Computed values

| crystal | symmetry | case | expt. | theory | remark | result |
|---|---|---|---|---|---|---|
| AgKF2 | P63/mmc, #194 | - | - | PBEsol+D3(BJ) | - | one-third of the trace of the high-frequency dielectric tensor 2.761; directionally averaged long-wavelength refractive index 1.661; birefringence n∥ − n⊥ relative to the optic axis -0.041 |
| Ag2YInI6 | R3 | - | - | DFT-PBEsol | - | one-third of the trace of the high-frequency dielectric tensor 6.488; directionally averaged long-wavelength refractive index 2.547 |
| AgLuSSe | R-3m, #166 | +3% (11-20) biaxial strain | - | DFT-PBEsol | doubtful | one-third of the trace of the high-frequency dielectric tensor 9.236; directionally averaged long-wavelength refractive index 3.039 |
| Pb2HfZrO6 | R3 | - | - | DFT-PBEsol | doubtful: the cell may not be fully relaxed | one-third of the trace of the high-frequency dielectric tensor 5.162 |
| Au2K2RbCsSb2 | Pm, #6 | - | - | DFT-r2SCAN | - | one-third of the trace of the high-frequency dielectric tensor 6.572; directionally averaged long-wavelength refractive index 2.564 |
| moganite (silica) | - | - | SiO2 (amorphous, fused quartz): refractive index 1.46 (visible); SiO2 (phase not stated): electronic permittivity 2.37 | AK13 | - | one-third of the trace of the high-frequency dielectric tensor 2.251; directionally averaged long-wavelength refractive index 1.500 |
| RbMgCsF4 | I4mm | - | - | DFT (LDA) | - | one-third of the trace of the high-frequency dielectric tensor 2.308; directionally averaged long-wavelength refractive index 1.519; birefringence n∥ − n⊥ relative to the optic axis -0.012 |
| Sb4O4SeS | Pm | - | - | r2SCAN+D4 | - | one-third of the trace of the high-frequency dielectric tensor 5.509; directionally averaged long-wavelength refractive index 2.347 |
| tetragonal perovskite strontium hafnate | - | - | - | r2SCAN+D3(BJ)-ATM | - | one-third of the trace of the high-frequency dielectric tensor 4.086; directionally averaged long-wavelength refractive index 2.021; birefringence n∥ − n⊥ relative to the optic axis 0.027 |
| langasite-type Ca3Al3Si2NbO14 | - | - | - | DFT-r2SCAN | - | one-third of the trace of the high-frequency dielectric tensor 3.157; directionally averaged long-wavelength refractive index 1.777; birefringence n∥ − n⊥ relative to the optic axis 0.052 |
| P2Se5 | Fdd2 | - | - | DFT-PBEsol | - | one-third of the trace of the high-frequency dielectric tensor 7.616; directionally averaged long-wavelength refractive index 2.760 |
| NbTaCd4N6 | C2, #5 | - | - | DFT-r2SCAN | doubtful | one-third of the trace of the high-frequency dielectric tensor 7.594; directionally averaged long-wavelength refractive index 2.756 |